Relaxed structures from a DFT study of acetylacetone (enol) adsorbed on GaAs(100)-(2×2), ending in As-S pairs

They can include metastable forms and reference structures, such as a clean host or a free molecule. Learned potentials proposed many of the starting structures, and made any amorphous part.

A slab (As36C5Ga32H12O2S4), relaxed in r2SCAN+rVV10 with the first 36 atoms held:
91
Lattice="11.2952 0 0 0 11.2952 0 0 0 34" pbc="T T F"
H 3.928 4 5
H 10.191 4.471 5
H 9.575 9.648 5
H 4.544 10.119 5
As 6.583 0.917 6.046
As 1.889 1.906 6.046
As 0.935 6.565 6.046
As 7.536 7.554 6.046
As 3.643 3.648 6.442
As 10.476 4.823 6.442
As 9.291 9.296 6.442
As 4.828 10.471 6.442
Ga 2.82 0.202 7.57
Ga 5.652 2.622 7.57
Ga 0.201 2.829 7.589
Ga 2.623 5.642 7.589
Ga 8.467 5.849 7.57
Ga 0.004 8.27 7.57
Ga 5.848 8.477 7.589
Ga 8.271 11.29 7.589
As 9.883 1.412 8.9
As 7.059 4.236 8.859
As 4.236 7.059 8.9
As 1.412 9.883 8.859
As 4.236 1.412 9.121
As 9.883 7.059 9.121
As 1.412 4.236 9.159
As 7.059 9.883 9.159
Ga 0 0 10.432
Ga 5.648 0 10.432
Ga 2.824 2.824 10.432
Ga 8.471 2.824 10.432
Ga 0 5.648 10.432
Ga 5.648 5.648 10.432
Ga 2.824 8.471 10.432
Ga 8.471 8.471 10.432
As 1.457 1.36 11.844
As 7.016 1.463 11.844
As 4.3 4.18 11.843
As 9.821 4.291 11.841
As 7.102 7.009 11.843
As 1.369 7.112 11.846
As 9.947 9.828 11.845
As 4.172 9.938 11.844
Ga 8.494 0.003 13.092
Ga 11.271 2.82 13.088
Ga 2.848 5.651 13.091
Ga 5.625 8.469 13.092
Ga 5.665 2.837 13.422
Ga 8.447 5.627 13.415
Ga 0.017 8.484 13.424
Ga 2.816 11.29 13.422
As 9.874 1.423 14.434
As 1.415 4.231 14.395
As 4.246 7.049 14.438
As 7.052 9.889 14.399
As 4.242 1.416 14.907
As 7.062 4.234 14.938
As 9.877 7.053 14.892
As 1.419 9.889 14.936
Ga 0.222 5.534 16.037
Ga 8.245 8.581 16.037
Ga 11.178 0.226 16.066
Ga 8.565 2.594 16.097
Ga 2.596 2.939 16.063
Ga 5.534 5.852 16.096
Ga 2.94 8.245 16.067
Ga 5.881 11.185 16.075
S 10.431 3.694 17.232
S 3.645 4.81 17.247
S 4.79 9.334 17.243
S 9.358 10.39 17.211
As 7.717 0.757 17.587
As 0.788 2.043 17.569
As 2 6.453 17.561
As 6.447 7.687 17.569
H 5.148 2.31 17.988
O 6.279 3.287 18.106
O 4.425 1.679 18.367
C 6.293 3.457 19.361
H 8.256 4.254 19.48
H 6.965 5.439 19.642
C 4.484 1.87 19.67
C 7.275 4.428 19.927
H 2.501 1.329 20.148
H 3.659 0.009 20.224
C 5.395 2.753 20.206
C 3.518 1.068 20.454
H 7.341 4.375 21.012
H 5.428 2.9 21.275
H 3.633 1.232 21.523

A slab (As36C5Ga32H12O2S4), relaxed in r2SCAN+rVV10 with the first 36 atoms held:
91
Lattice="11.2952 0 0 0 11.2952 0 0 0 34" pbc="T T F"
H 3.928 4 5
H 10.191 4.471 5
H 9.575 9.648 5
H 4.544 10.119 5
As 6.583 0.917 6.046
As 1.889 1.906 6.046
As 0.935 6.565 6.046
As 7.536 7.554 6.046
As 3.643 3.648 6.442
As 10.476 4.823 6.442
As 9.291 9.296 6.442
As 4.828 10.471 6.442
Ga 2.82 0.202 7.57
Ga 5.652 2.622 7.57
Ga 0.201 2.829 7.589
Ga 2.623 5.642 7.589
Ga 8.467 5.849 7.57
Ga 0.004 8.27 7.57
Ga 5.848 8.477 7.589
Ga 8.271 11.29 7.589
As 9.883 1.412 8.9
As 7.059 4.236 8.859
As 4.236 7.059 8.9
As 1.412 9.883 8.859
As 4.236 1.412 9.121
As 9.883 7.059 9.121
As 1.412 4.236 9.159
As 7.059 9.883 9.159
Ga 0 0 10.432
Ga 5.648 0 10.432
Ga 2.824 2.824 10.432
Ga 8.471 2.824 10.432
Ga 0 5.648 10.432
Ga 5.648 5.648 10.432
Ga 2.824 8.471 10.432
Ga 8.471 8.471 10.432
As 1.455 1.361 11.843
As 7.016 1.464 11.846
As 4.299 4.18 11.845
As 9.82 4.291 11.844
As 7.104 7.007 11.845
As 1.368 7.111 11.844
As 9.947 9.828 11.843
As 4.172 9.938 11.841
Ga 8.495 0.003 13.09
Ga 11.272 2.821 13.091
Ga 2.846 5.65 13.092
Ga 5.623 8.468 13.088
Ga 5.664 2.837 13.424
Ga 8.463 5.642 13.422
Ga 0.017 8.484 13.422
Ga 2.799 11.274 13.416
As 9.893 1.402 14.437
As 1.403 4.241 14.4
As 4.227 7.068 14.433
As 7.061 9.879 14.394
As 4.228 1.405 14.892
As 7.066 4.242 14.937
As 9.888 7.064 14.907
As 1.413 9.881 14.939
Ga 2.597 2.933 16.037
Ga 5.867 11.182 16.036
Ga 11.179 0.204 16.095
Ga 8.587 2.597 16.067
Ga 0.232 5.536 16.075
Ga 5.529 5.872 16.067
Ga 2.917 8.239 16.095
Ga 8.241 8.586 16.062
S 10.437 3.684 17.244
S 3.71 4.741 17.212
S 4.78 9.341 17.23
S 9.291 10.457 17.248
As 7.645 0.804 17.561
As 0.798 2.037 17.569
As 2.068 6.405 17.587
As 6.433 7.691 17.568
H 10.732 7.898 17.985
O 0.567 8.868 18.102
O 10.007 7.266 18.361
C 0.585 9.033 19.358
H 2.555 9.806 19.491
H 1.278 11.011 19.617
C 10.07 7.447 19.664
C 1.571 10 19.922
H 9.239 5.585 20.205
H 8.088 6.913 20.151
C 10.984 8.326 20.203
C 9.105 6.642 20.447
H 1.622 9.962 21.009
H 11.021 8.468 21.272
H 9.227 6.795 21.516

A slab (As36C5Ga32H12O2S4), relaxed in r2SCAN+rVV10 with the first 36 atoms held:
91
Lattice="11.2952 0 0 0 11.2952 0 0 0 34" pbc="T T F"
H 3.928 4 5
H 10.191 4.471 5
H 9.575 9.648 5
H 4.544 10.119 5
As 6.583 0.917 6.046
As 1.889 1.906 6.046
As 0.935 6.565 6.046
As 7.536 7.554 6.046
As 3.643 3.648 6.442
As 10.476 4.823 6.442
As 9.291 9.296 6.442
As 4.828 10.471 6.442
Ga 2.82 0.202 7.57
Ga 5.652 2.622 7.57
Ga 0.201 2.829 7.589
Ga 2.623 5.642 7.589
Ga 8.467 5.849 7.57
Ga 0.004 8.27 7.57
Ga 5.848 8.477 7.589
Ga 8.271 11.29 7.589
As 9.883 1.412 8.9
As 7.059 4.236 8.859
As 4.236 7.059 8.9
As 1.412 9.883 8.859
As 4.236 1.412 9.121
As 9.883 7.059 9.121
As 1.412 4.236 9.159
As 7.059 9.883 9.159
Ga 0 0 10.432
Ga 5.648 0 10.432
Ga 2.824 2.824 10.432
Ga 8.471 2.824 10.432
Ga 0 5.648 10.432
Ga 5.648 5.648 10.432
Ga 2.824 8.471 10.432
Ga 8.471 8.471 10.432
As 1.456 1.36 11.844
As 7.015 1.464 11.845
As 4.3 4.181 11.844
As 9.82 4.291 11.845
As 7.103 7.007 11.846
As 1.369 7.11 11.843
As 9.946 9.828 11.841
As 4.172 9.939 11.843
Ga 8.496 0.004 13.088
Ga 11.273 2.821 13.092
Ga 2.847 5.65 13.092
Ga 5.624 8.468 13.09
Ga 5.656 2.829 13.422
Ga 8.455 5.634 13.424
Ga 0.025 8.492 13.416
Ga 2.807 11.282 13.422
As 9.892 1.402 14.434
As 1.42 4.229 14.399
As 4.226 7.069 14.437
As 7.057 9.887 14.395
As 4.231 1.407 14.907
As 7.053 4.229 14.937
As 9.891 7.066 14.892
As 1.41 9.885 14.938
Ga 0.227 5.538 16.037
Ga 8.251 8.584 16.036
Ga 11.202 0.23 16.096
Ga 8.59 2.598 16.067
Ga 2.591 2.934 16.075
Ga 5.532 5.874 16.067
Ga 2.939 8.267 16.095
Ga 5.877 11.18 16.063
S 10.409 3.729 17.212
S 3.682 4.785 17.243
S 4.827 9.308 17.247
S 9.338 10.424 17.231
As 7.686 0.78 17.569
As 0.756 2.066 17.587
As 2.026 6.432 17.568
As 6.473 7.666 17.561
H 3.353 0.538 17.987
O 2.222 10.86 18.103
O 4.079 1.168 18.364
C 2.208 10.691 19.359
H 0.238 9.914 19.489
H 1.517 8.712 19.619
C 4.02 0.979 19.667
C 1.222 9.722 19.923
H 6.004 1.51 20.149
C 3.108 0.097 20.203
H 4.853 2.837 20.217
C 4.988 1.778 20.451
H 1.169 9.762 21.009
H 3.075 11.245 21.272
H 4.87 1.618 21.52

A slab (As36C5Ga32H12O2S4), relaxed in r2SCAN+rVV10 with the first 36 atoms held:
91
Lattice="11.2952 0 0 0 11.2952 0 0 0 34" pbc="T T F"
H 3.928 4 5
H 10.191 4.471 5
H 9.575 9.648 5
H 4.544 10.119 5
As 6.583 0.917 6.046
As 1.889 1.906 6.046
As 0.935 6.565 6.046
As 7.536 7.554 6.046
As 3.643 3.648 6.442
As 10.476 4.823 6.442
As 9.291 9.296 6.442
As 4.828 10.471 6.442
Ga 2.82 0.202 7.57
Ga 5.652 2.622 7.57
Ga 0.201 2.829 7.589
Ga 2.623 5.642 7.589
Ga 8.467 5.849 7.57
Ga 0.004 8.27 7.57
Ga 5.848 8.477 7.589
Ga 8.271 11.29 7.589
As 9.883 1.412 8.9
As 7.059 4.236 8.859
As 4.236 7.059 8.9
As 1.412 9.883 8.859
As 4.236 1.412 9.121
As 9.883 7.059 9.121
As 1.412 4.236 9.159
As 7.059 9.883 9.159
Ga 0 0 10.432
Ga 5.648 0 10.432
Ga 2.824 2.824 10.432
Ga 8.471 2.824 10.432
Ga 0 5.648 10.432
Ga 5.648 5.648 10.432
Ga 2.824 8.471 10.432
Ga 8.471 8.471 10.432
As 1.456 1.36 11.845
As 7.016 1.465 11.845
As 4.3 4.18 11.844
As 9.82 4.291 11.843
As 7.103 7.007 11.845
As 1.37 7.11 11.843
As 9.946 9.828 11.841
As 4.173 9.938 11.845
Ga 8.492 0 13.088
Ga 11.275 2.824 13.09
Ga 2.846 5.648 13.091
Ga 5.627 8.471 13.092
Ga 5.67 2.843 13.423
Ga 8.458 5.638 13.422
Ga 0.006 8.474 13.415
Ga 2.81 11.285 13.423
As 9.878 1.415 14.429
As 1.403 4.245 14.402
As 4.243 7.052 14.433
As 7.07 9.874 14.4
As 4.242 1.418 14.899
As 7.064 4.242 14.945
As 9.882 7.062 14.901
As 1.405 9.876 14.928
Ga 2.599 2.941 16.041
Ga 5.873 11.176 16.04
Ga 11.184 0.222 16.061
Ga 8.586 2.597 16.09
Ga 0.206 5.533 16.068
Ga 5.54 5.882 16.101
Ga 2.933 8.245 16.062
Ga 8.242 8.566 16.072
S 10.469 3.655 17.247
S 3.679 4.781 17.242
S 4.751 9.367 17.211
S 9.333 10.423 17.23
As 7.677 0.774 17.569
As 0.82 2.013 17.56
As 2.028 6.433 17.567
As 6.419 7.731 17.588
H 7.977 5.158 18.007
O 8.941 6.302 18.095
O 7.367 4.426 18.403
C 9.135 6.329 19.347
H 9.877 8.313 19.45
H 11.106 7.057 19.566
C 7.591 4.492 19.7
C 10.095 7.336 19.886
H 7.124 2.496 20.203
C 8.467 5.422 20.212
H 5.768 3.61 20.298
C 6.836 3.507 20.507
H 10.076 7.396 20.972
H 8.639 5.463 21.276
H 7.018 3.635 21.571

A slab (As36C5Ga32H12O2S4), relaxed in r2SCAN+rVV10 with the first 36 atoms held:
91
Lattice="11.2952 0 0 0 11.2952 0 0 0 34" pbc="T T F"
H 3.928 4 5
H 10.191 4.471 5
H 9.575 9.648 5
H 4.544 10.119 5
As 6.583 0.917 6.046
As 1.889 1.906 6.046
As 0.935 6.565 6.046
As 7.536 7.554 6.046
As 3.643 3.648 6.442
As 10.476 4.823 6.442
As 9.291 9.296 6.442
As 4.828 10.471 6.442
Ga 2.82 0.202 7.57
Ga 5.652 2.622 7.57
Ga 0.201 2.829 7.589
Ga 2.623 5.642 7.589
Ga 8.467 5.849 7.57
Ga 0.004 8.27 7.57
Ga 5.848 8.477 7.589
Ga 8.271 11.29 7.589
As 9.883 1.412 8.9
As 7.059 4.236 8.859
As 4.236 7.059 8.9
As 1.412 9.883 8.859
As 4.236 1.412 9.121
As 9.883 7.059 9.121
As 1.412 4.236 9.159
As 7.059 9.883 9.159
Ga 0 0 10.432
Ga 5.648 0 10.432
Ga 2.824 2.824 10.432
Ga 8.471 2.824 10.432
Ga 0 5.648 10.432
Ga 5.648 5.648 10.432
Ga 2.824 8.471 10.432
Ga 8.471 8.471 10.432
As 1.454 1.361 11.844
As 7.016 1.465 11.846
As 4.302 4.178 11.841
As 9.821 4.291 11.843
As 7.103 7.008 11.844
As 1.368 7.111 11.846
As 9.947 9.828 11.843
As 4.172 9.939 11.843
Ga 8.497 0.003 13.091
Ga 11.269 2.818 13.092
Ga 2.844 5.642 13.086
Ga 5.627 8.472 13.089
Ga 2.82 0.001 13.419
Ga 5.668 2.842 13.426
Ga 8.446 5.626 13.42
Ga 0.011 8.481 13.422
As 9.87 1.424 14.441
As 1.417 4.224 14.401
As 4.246 7.043 14.425
As 7.055 9.89 14.398
As 4.241 1.422 14.904
As 7.065 4.236 14.949
As 9.873 7.053 14.899
As 1.411 9.895 14.925
Ga 0.214 5.523 16.038
Ga 2.909 8.226 16.033
Ga 8.25 8.597 16.048
Ga 11.167 0.219 16.071
Ga 8.56 2.589 16.113
Ga 2.61 2.938 16.068
Ga 5.529 5.857 16.092
Ga 5.902 11.23 16.053
S 10.438 3.686 17.245
S 3.645 4.813 17.248
S 4.771 9.332 17.177
S 9.362 10.392 17.222
As 7.685 0.77 17.601
As 0.797 2.034 17.571
As 1.995 6.452 17.553
As 6.431 7.701 17.573
O 6.08 2.93 17.929
O 4.311 0.884 18.46
H 3.992 11.259 18.469
C 5.861 3.249 19.105
H 7.377 4.756 19.057
C 4.285 1.4 19.697
C 6.537 4.462 19.685
H 5.816 5.285 19.715
C 4.974 2.53 19.992
H 2.406 0.659 20.346
C 3.448 0.663 20.681
H 6.876 4.287 20.707
H 3.778 10.917 20.747
H 4.869 2.908 21
H 3.5 1.112 21.669
